Computed values

formula & case & method & remark & result \\
\hline
reduced-density amorphous InGaZnO$_{4}$ (ρ = 4.75 g cm⁻³) & Zn atom (bonded to 4 O; 3.27 Å from the defect) at an O vacancy holding one H (charge +1; as H on metal; the missing O was bonded to 2 In and 1 Ga; nearest metals Ga at 1.9 Å, In at 2.4 Å, In at 2.9 Å, Zn at 3.3 Å and Zn at 4.0 Å) & r2SCAN meta-GGA & such values missed their lab check; a learned potential made the glass & ⁶⁷Zn C_Q 42.6 MHz; η$_{Q}$ 0.41 \\
silanol-terminated SiO$_{2}$ (α-cristobalite, (101) face) with 4.9 single ≡Si–OH sites per nm² & N atom (in a molecule with no bond to the surface; bonded to H and 2 Si; accepting an H bond from O) of intact adsorbed SiMe3(NHSiMe3), at a coverage of 0.61/nm² & PBEsol ΔSCF on r²SCAN+rVV10 geometries & its lab check passed, but had no case like this & N 1s XPS binding energy referred to the vacuum level of the surface before adsorption and calibrated to a single measured peak 403.64 eV \\
reaction RuO(chd)* → Ru(chd)* + O* on Ru(10-15) & chd: 1,3-cyclohexadiene & r²SCAN+rVV10//rev-vdW-DF2 & this method puts whole depositions too far uphill & ΔE of reaction with adsorbates at infinite separation -0.52 eV \\
hydroxylated m-HfO$_{2}$(-111) with terminal and bridging OH coverages of 2.3 and 2.3 nm⁻² & Cl atom (bonded to Mo; one of 2 alike) of intact adsorbed MoOCl4, at a coverage of 0.76/nm² & r²SCAN ΔSCF on r²SCAN+rVV10 geometries & its lab check passed, but had no case like this; partly dissociated, with a bond stretched by over 18%; a bond of the surface opens; less sure, as electrons probably drifted into a level that the hole pulls down & Cl 2p3/2 XPS binding energy referred to the vacuum level of the surface before adsorption and calibrated to a single measured peak 203.59 eV \\
2-atom Pd cluster on the Mo(110) surface & lowest-energy isomer identified, without surface reaction & DFT (PBEsol) & the same calculation in r2SCAN+rVV10 missed its lab check & energy gain per atom on clustering of isolated adatoms (positive if clustering is favourable) 0.07 eV; energy to remove one atom from the cluster as an isolated adatom 0.14 eV; E$_{form}$ per atom (vs. bulk metal) -0.44 eV; cluster binding energy per atom with respect to atoms in vacuum (> 0 if bound) 4.89 eV \\
H/Si(100)-(2×1) with H-Si-Si-H dimers & etch step (*Si)2(*SiH)Si(NH2) + H2O(g) → (*Si)2Si(NH2)(OH) + *SiH2 (H2O breaking the Si-Si dimer bond), simulation cell of 1.18 nm² & transition-state theory on HSE06-D3(BJ)//r²SCAN+rVV10 with a ωB97M-V cluster correction & r2SCAN+rVV10 missed its lab check on barriers & common logarithm of the rate in s⁻¹ per empty site for crossing the barrier from the gas at 1 Torr and 25 °C -16.3; common logarithm of the rate in s⁻¹ per empty site for crossing the barrier from the gas at 1 Torr and 250 °C -8.5; common logarithm of the rate in s⁻¹ per empty site for crossing the barrier from the gas at 1 Torr and 600 °C -4.2; common logarithm of the rate coefficient in s⁻¹ for crossing the barrier from the adsorbed state at 25 °C -10.1; common logarithm of the rate coefficient in s⁻¹ for crossing the barrier from the adsorbed state at 250 °C -0.6 \\